Computed values

Crystal, Space group, Case, Method, Remark, log₁₀ cv for 50% N trapping at 100 °C (cv in vacancies per host atom), log₁₀ cv for 50% N trapping at 400 °C (cv in vacancies per host atom), log₁₀ cv for 50% N trapping at 800 °C (cv in vacancies per host atom)
Ni3Al, Pm-3m, N trapped at a vacancy of Ni, r2SCAN+rVV10 on rescaled r2SCAN geometries, "not checked against measurements; run without spin, though r2SCAN would give the crystal moments", -7.2, -4.4, -3.1
titanium aluminum carbide (Ti2AlC), "P63/mmc, No. 194", "bound N–vacancy pair, with the vacancy on the Ti site,", r2SCAN+rVV10 on rescaled r2SCAN geometries, "not checked against measurements; the lone vacancy reconstructs, with one Al atom moved from its own site to a site of Ti", -3.5, -2.5, -2.0
molybdenum phosphide, "P-6m2, No. 187", "bound N–vacancy pair, with the vacancy on the P site,", RPBE on rescaled r2SCAN geometries, not checked against measurements, -45.1, -25.4, -16.3
vanadium disilicide, "P6222, No. 180", "bound N–vacancy pair, with the vacancy on the Si site,", r2SCAN+rVV10 on rescaled r2SCAN geometries, not checked against measurements, -20.7, -11.8, -7.7